SnZrCl6 (No. 148), point defect Cu_Sn, 1 in 4 by DFT-PBEsol -> net spin moment of the cell 1 μB, largest spin moment on one atom 0.473 μB
hexagonal InGaO3 (P63/mmc), Mo substituting for In, 1 in 6 by DFT-r2SCAN -> net spin moment of the cell 2.961 μB
rubidium copper trichloride (RbCuCl3) (No. 139), neutral point defect Cl_Cu (4-fold site), 30-atom cell by optPBE-vdW -> net spin moment of the cell 0.000 μB, largest spin moment on one atom 0.049 μB
Ga5Al2N5P2 (No. 1), neutral point defect V_Al (4-fold site), 28-atom cell by DFT-PBEsol (remark: doubtful) -> net spin moment of the cell 0.011 μB, largest spin moment on one atom 0.004 μB
GaAl2P3 (P3m1), neutral Al-on-P antisite (site 2 of 6), 48-atom cell by OFR2 (remark: doubtful) -> net spin moment of the cell 0.222 μB, largest spin moment on one atom 0.029 μB
V2Pt3S3Se7, neutral point defect Vac_Se (site 6 of 7) in a sheet, 30-atom cell by DFT-PBEsol (remark: doubtful: it relaxed to a cell whose proportions differ from the given one's by over 8%) -> net spin moment of the cell 2.029 μB, largest spin moment on one atom 0.662 μB
ferroelectric orthorhombic hafnia, point defect Mg_Hf, 1 in 8 by MN15-L -> net spin moment of the cell 2 μB, largest spin moment on one atom 0.646 μB
Sr2H3NO6 (No. 189), point defect Si_N, 25% Si by DFT (LDA) -> net spin moment of the cell 1 μB, largest spin moment on one atom 0.078 μB
Zr6O11 (No. 25), point defect Nb_Zr (site 3 of 6), 16.7% Nb by DFT (LDA) -> net spin moment of the cell 0.942 μB, largest spin moment on one atom 0.712 μB
InGaAlAs3 (No. 5), neutral point defect Ga_As (next to 2 Al, 1 Ga and 1 In), 36-atom cell by r2SCAN+D3(BJ) (remark: doubtful: the moment doesn't fit the electron count, so bands are partly filled on this k-mesh) -> net spin moment of the cell 0.667 μB, largest spin moment on one atom 0.097 μB
ZrSSe (P3m1), Cl substituting for Se (site 5 of 5), 1 in 15 by rVV10 (remark: doubtful: the moment doesn't fit the electron count, so bands are partly filled on this k-mesh) -> net spin moment of the cell 0.519 μB, largest spin moment on one atom 0.091 μB
C (R-3m), P substituting for C (site 1 of 2), 1 in 64 by optB88-vdW (remark: doubtful: the moment doesn't fit the electron count, so bands are partly filled on this k-mesh) -> net spin moment of the cell 0.588 μB, largest spin moment on one atom 0.120 μB
MgCdHgTe3 (P-4m2), V substituting for Cd, 1 in 4 by PBEsol+SOC (remark: doubtful: the moment doesn't fit the electron count, so bands are partly filled on this k-mesh) -> net spin moment of the cell 2.843 μB, largest spin moment on one atom 2.438 μB, largest orbital moment on one atom, in size 0.030 μB
Ti6CoGa2 (No. 189), point defect Mn_Ti (14-fold site), 8.33% Mn by DFT-HSE06 (remark: doubtful) -> net spin moment of the cell 0.229 μB
CsLiMnTe2 (No. 119), neutral point defect Mn_i, 45-atom cell by DFT-r2SCAN (remark: not the ground state) -> net spin moment of the cell 48 μB, largest spin moment on one atom 4.546 μB
PdSiS2Se (No. 12), point defect As_Se, 1 in 6 by vdW-DF-C09 -> net spin moment of the cell 0.998 μB, largest spin moment on one atom 0.201 μB
Ag2HgSiS4 (Pmn21), Sb substituting for Hg, 1 in 4 by TASK -> net spin moment of the cell 1 μB, largest spin moment on one atom 0.345 μB
BaRhBiO6 (No. 149), neutral point defect V_O, 27-atom cell by DFT-r2SCAN -> net spin moment of the cell 4 μB, largest spin moment on one atom 0.797 μB
ordered Rb0.5K0.5ScS2 (No. 187), neutral point defect V_S (site 2 of 2), 32-atom cell by DFT (LDA) (remark: doubtful) -> net spin moment of the cell 0.337 μB, largest spin moment on one atom 0.090 μB
spinel Sc2ZnO4, point defect Pb_Sc, 1 in 8 by DFT-r2SCAN (remark: doubtful) -> net spin moment of the cell 0.250 μB, largest spin moment on one atom 0.051 μB
NaCuZr2F11 (No. 2), neutral point defect V_F (site 5 of 6), 30-atom cell by r2SCAN+rVV10 (remark: doubtful) -> net spin moment of the cell 0.003 μB, largest spin moment on one atom 0.449 μB
Nb6FeSn (No. 200), point defect Co_Fe, 1 in 4 by DFT-r2SCAN (remark: doubtful) -> net spin moment of the cell 6.032 μB
YCuO3 (Pnma), neutral O interstitial, 40-atom cell by SOGGA (remark: doubtful) -> net spin moment of the cell 0.132 μB, largest spin moment on one atom 0.191 μB
RbIO2F2 (Pca21), neutral F vacancy (3-fold site), 24-atom cell by DFT (LDA) -> net spin moment of the cell 1 μB, largest spin moment on one atom 0.143 μB
K3MnH5 (No. 140), neutral point defect Mn_i, 36-atom cell by DFT-PBEsol (remark: not the ground state) -> net spin moment of the cell 21 μB, largest spin moment on one atom 3.392 μB
4H-ZnS (P63mc), Ti substituting for Zn (site 2 of 2), 1 in 16 by DFT-PBEsol -> net spin moment of the cell 1.938 μB, largest spin moment on one atom 1.319 μB
Tl2MnSnCl6 (No. 148), point defect Ga_Mn, 1 in 4 by DFT-HSE06 (remark: not the ground state) -> net spin moment of the cell 16 μB, largest spin moment on one atom 4.552 μB
ordered W0.5Mo0.5S1.5Te0.5 (No. 160), point defect Bi_Te, 1 in 4 by r2SCAN+D3(BJ)-ATM (remark: doubtful: the moment doesn't fit the electron count, so bands are partly filled on this k-mesh) -> net spin moment of the cell 0.619 μB, largest spin moment on one atom 0.100 μB
stannite copper zinc silicon selenide, point defect In_Zn, 1 in 4 by WC (remark: doubtful) -> net spin moment of the cell 0.200 μB, largest spin moment on one atom 0.030 μB
NiPtO3 (No. 148), point defect F_O, 1 in 24 by r2SCAN+rVV10 (remark: not the ground state; doubtful) -> net spin moment of the cell 17 μB
La3SeO3 (No. 148), neutral point defect V_Se, 28-atom cell by WC -> net spin moment of the cell 0.015 μB, largest spin moment on one atom 0.003 μB
gadolinium tantalate (GdTaO4) (No. 13), substitutional vanadium impurity at the Ta site, 1 in 4 by SOGGA -> net spin moment of the cell 28 μB, largest spin moment on one atom 6.785 μB